formula; symmetry; system; method; remark; result
corundum-type gallium oxide; -; Zr_Ga, charge state +1, free-carrier scattering neglected, defect concentration 1 × 10²⁰ cm⁻³; r²SCAN + T-matrix and Boltzmann transport; this method missed its lab check on dopants that give free carriers; "mean phonon-defect scattering rate from the mass change alone (1.5 THz) 0.025 ns⁻¹; mean phonon-defect scattering rate from the mass change alone (2 THz) 0.094 ns⁻¹; mean phonon-defect scattering rate from the mass change alone (3 THz) 0.86 ns⁻¹; mean phonon-defect scattering rate from the mass change alone (4 THz) 6.2 ns⁻¹; mean phonon-defect scattering rate from the mass change alone (6 THz) 6.8 ns⁻¹; mean phonon-defect scattering rate from the mass change alone (8 THz) 8.0 ns⁻¹"
α-Al2O3; R-3c; Cl on O's site, charge +1, no free-carrier scattering, 1e20 defects/cm³; r²SCAN + T-matrix and Boltzmann transport; this method missed its lab check on dopants that give free carriers; "mean phonon-defect scattering rate from the mass change alone (2 THz) 0.037 ns⁻¹; mean phonon-defect scattering rate from the mass change alone (3 THz) 0.21 ns⁻¹; mean phonon-defect scattering rate from the mass change alone (4 THz) 0.75 ns⁻¹; mean phonon-defect scattering rate from the mass change alone (6 THz) 6.4 ns⁻¹; mean phonon-defect scattering rate from the mass change alone (8 THz) 23 ns⁻¹; mean phonon-defect scattering rate from the mass change alone (12 THz) 30 ns⁻¹"
zinc-blende boron nitride; -; Na_B, charge state -2, free-carrier scattering neglected, defect concentration 1 × 10²⁰ cm⁻³; HSE06 (partly with r²SCAN force constants) + T-matrix and Boltzmann transport; the same calculation in r2SCAN missed its lab check on dopants that give free carriers; "mean phonon-defect scattering rate from the mass change alone (3 THz) 0.021 ns⁻¹; mean phonon-defect scattering rate from the mass change alone (4 THz) 0.070 ns⁻¹; mean phonon-defect scattering rate from the mass change alone (6 THz) 0.42 ns⁻¹; mean phonon-defect scattering rate from the mass change alone (8 THz) 1.7 ns⁻¹; mean phonon-defect scattering rate from the mass change alone (12 THz) 21 ns⁻¹; mean phonon-defect scattering rate from the mass change alone (16 THz) 61 ns⁻¹"
3C-SiC; -; substitutional Mn on the C site, net charge +2, 3 unpaired e⁻, Mn relaxes off-site to a V-Mn_i-like complex, 1E20 defects/cc, no scattering by free electrons or holes; HSE06 (partly with r²SCAN force constants) + T-matrix and Boltzmann transport; "the same calculation in r2SCAN missed its lab check on dopants that give free carriers; leaves out scattering by the defect's spin or reorientation; from a small supercell, whose images affect the defect strongly"; "mean phonon-defect scattering rate from the mass change alone (2 THz) 0.17 ns⁻¹; mean phonon-defect scattering rate from the mass change alone (3 THz) 1.0 ns⁻¹; mean phonon-defect scattering rate from the mass change alone (4 THz) 4.4 ns⁻¹; mean phonon-defect scattering rate from the mass change alone (6 THz) 56 ns⁻¹; mean phonon-defect scattering rate from the mass change alone (8 THz) 120 ns⁻¹; mean phonon-defect scattering rate from the mass change alone (12 THz) 44 ns⁻¹"
aluminum nitride; -; Na_Al, charge state -2, free-carrier scattering neglected, defect concentration 1 × 10²⁰ cm⁻³; HSE06 (partly with r²SCAN force constants) + T-matrix and Boltzmann transport; the same calculation in r2SCAN missed its lab check on dopants that give free carriers; "mean phonon-defect scattering rate from the mass change alone (2 THz) 0.0025 ns⁻¹; mean phonon-defect scattering rate from the mass change alone (3 THz) 0.013 ns⁻¹; mean phonon-defect scattering rate from the mass change alone (4 THz) 0.043 ns⁻¹; mean phonon-defect scattering rate from the mass change alone (6 THz) 0.28 ns⁻¹; mean phonon-defect scattering rate from the mass change alone (8 THz) 2.0 ns⁻¹; mean phonon-defect scattering rate from the mass change alone (12 THz) 4.2 ns⁻¹"
silicon; -; Zn_Si, charge state -2, free-carrier scattering neglected, defect concentration 1 × 10²⁰ cm⁻³; PBEsol (partly with r²SCAN force constants) + T-matrix and Boltzmann transport; the same calculation in r2SCAN missed its lab check on dopants that give free carriers; "mean phonon-defect scattering rate from the mass change alone (1 THz) 0.062 ns⁻¹; mean phonon-defect scattering rate from the mass change alone (1.5 THz) 0.38 ns⁻¹; mean phonon-defect scattering rate from the mass change alone (2 THz) 1.7 ns⁻¹; mean phonon-defect scattering rate from the mass change alone (3 THz) 47 ns⁻¹; mean phonon-defect scattering rate from the mass change alone (4 THz) 46 ns⁻¹; mean phonon-defect scattering rate from the mass change alone (6 THz) 28 ns⁻¹"
aluminum arsenide; -; Si_As, charge state -1, free-carrier scattering neglected, defect concentration 1 × 10²⁰ cm⁻³; PBEsol (partly with r²SCAN force constants) + T-matrix and Boltzmann transport; the same calculation in r2SCAN missed its lab check on dopants that give free carriers; "mean phonon-defect scattering rate from the mass change alone (0.5 THz) 0.0076 ns⁻¹; mean phonon-defect scattering rate from the mass change alone (1 THz) 0.13 ns⁻¹; mean phonon-defect scattering rate from the mass change alone (1.5 THz) 0.72 ns⁻¹; mean phonon-defect scattering rate from the mass change alone (2 THz) 3.1 ns⁻¹; mean phonon-defect scattering rate from the mass change alone (3 THz) 28 ns⁻¹; mean phonon-defect scattering rate from the mass change alone (4 THz) 68 ns⁻¹"
indium gallium zinc oxide; R3m; S_O, 1×10^20 uncharged defects per cm³ at oxygen positions with 1 Ga and 3 Zn in the first shell, ordered lattice; PBEsol (partly with r²SCAN force constants) + T-matrix and Boltzmann transport; "the same calculation in r2SCAN missed its lab check; the real, disordered material conducts heat much less well"; "mean phonon-defect scattering rate from the mass change alone (0.5 THz) 0.00033 ns⁻¹; mean phonon-defect scattering rate from the mass change alone (1 THz) 0.0054 ns⁻¹; mean phonon-defect scattering rate from the mass change alone (1.5 THz) 0.028 ns⁻¹; mean phonon-defect scattering rate from the mass change alone (2 THz) 0.11 ns⁻¹; mean phonon-defect scattering rate from the mass change alone (3 THz) 1.1 ns⁻¹; mean phonon-defect scattering rate from the mass change alone (4 THz) 1.4 ns⁻¹"
gallium arsenide; -; Cr_Ga, defect conc. 1E20/cm3, q = -1, 4 unpaired e⁻, excl. free-carrier scattering; HSE06 (partly with r²SCAN force constants) + T-matrix and Boltzmann transport; "the same calculation in r2SCAN missed its lab check on dopants that give free carriers; leaves out scattering by the defect's spin or reorientation; rough, as its electronic state depends on the k-points"; "mean phonon-defect scattering rate from the mass change alone (0.5 THz) 0.00067 ns⁻¹; mean phonon-defect scattering rate from the mass change alone (1 THz) 0.013 ns⁻¹; mean phonon-defect scattering rate from the mass change alone (1.5 THz) 0.091 ns⁻¹; mean phonon-defect scattering rate from the mass change alone (2 THz) 0.66 ns⁻¹; mean phonon-defect scattering rate from the mass change alone (3 THz) 3.6 ns⁻¹; mean phonon-defect scattering rate from the mass change alone (4 THz) 0.54 ns⁻¹"
zinc oxide; -; In_Zn, charge state +1, free-carrier scattering neglected, defect concentration 1 × 10²⁰ cm⁻³; PBEsol (partly with r²SCAN force constants) + T-matrix and Boltzmann transport; the same calculation in r2SCAN missed its lab check on dopants that give free carriers; "mean phonon-defect scattering rate from the mass change alone (1.5 THz) 0.86 ns⁻¹; mean phonon-defect scattering rate from the mass change alone (2 THz) 4.8 ns⁻¹; mean phonon-defect scattering rate from the mass change alone (3 THz) 19 ns⁻¹; mean phonon-defect scattering rate from the mass change alone (4 THz) 13 ns⁻¹"
cubic diamond (carbon); -; Pt_C, charge state +2, free-carrier scattering neglected, defect concentration 1 × 10²⁰ cm⁻³; r²SCAN + T-matrix and Boltzmann transport; this method missed its lab check on dopants that give free carriers; "mean phonon-defect scattering rate from the mass change alone (4 THz) 33 ns⁻¹; mean phonon-defect scattering rate from the mass change alone (6 THz) 1600 ns⁻¹; mean phonon-defect scattering rate from the mass change alone (8 THz) 210 ns⁻¹; mean phonon-defect scattering rate from the mass change alone (12 THz) 73 ns⁻¹; mean phonon-defect scattering rate from the mass change alone (16 THz) 53 ns⁻¹; mean phonon-defect scattering rate from the mass change alone (24 THz) 76 ns⁻¹"